- Ca2PdNiZn (Imm2), +3% (001) biaxial strain: PBEsol lowest optical phonon frequency at Γ (imaginary shown as negative) 96.98 1/cm